{"compound": "tetragonal Cs2 F5 Pd1", "space_group": "P4/mmm, #123", "method": "r²SCAN", "me*[001] [mₑ]": 0.26}
{"compound": "triclinic Cu2 F5", "space_group": "P-1, #2", "method": "r²SCAN", "theoretical minimum direct energy gap [eV]": 0.18}
{"compound": "tetragonal Au1 Ba2 In4 Zn3", "space_group": "P-4m2, #115", "method": "r²SCAN", "first-neighbor distance r(Zn–In) [Å]": 2.74, "first-neighbor distance r(Au–In) [Å]": 2.77, "first-neighbor distance r(Ba–In) [Å]": 3.63}
{"compound": "KCr5O8", "space_group": "C2/m", "method": "r2SCAN+U", "electron occupation of the 3p subshell per potassium atom": 6.0, "normalized first moment of the occupied K 3p projected density of states about the VBM [eV]": -12.83, "electron occupation of the 3d subshell per chromium atom": 4.1, "normalized first moment of the occupied Cr 3d projected density of states about the VBM [eV]": -2.46, "electron occupation of the 2p subshell per oxygen atom": 5.0, "normalized first moment of the occupied O 2p projected density of states about the VBM [eV]": -3.79}
{"compound": "Na2CrPuS4", "space_group": "P2/m", "method": "r²SCAN", "plasma frequency ωp [eV]": 0.27, "vF,rms [×10⁵ m/s]": 1.26, "ρ0 × λ [×10⁻¹⁶ Ω m²]": 987, "minimum plasma energy ħω_p [eV]": 0.04, "ωp,max [eV]": 0.39, "electrical resistivity times electron mean free path (ρ·λ) for transport along the best axis [×10⁻¹⁶ Ω m²]": 506}
{"compound": "tetragonal Au1 Ce1 Sb2", "space_group": "P4/nmm, #129", "method": "r2SCAN+rVV10", "V/N [Å³/atom]": 25.1}
{"compound": "TmZn5", "space_group": "P63/mmc", "method": "r²SCAN", "second-order elastic constant C11 [GPa]": 167, "second-order elastic constant C12 [GPa]": 61.5, "second-order elastic constant C13 [GPa]": 48.2, "second-order elastic constant C33 [GPa]": 175, "second-order elastic constant C44 [GPa]": 45.5}
{"compound": "trigonal P2 Pd2 Sr1 Y1", "space_group": "P-3m1, #164", "method": "r²SCAN", "lightness in the CIE L*a*b* color space": 73, "CIELAB a*": 5, "CIELAB b* (+ yellow, − blue)": 9, "chroma in the CIE L*a*b* colour space": 10}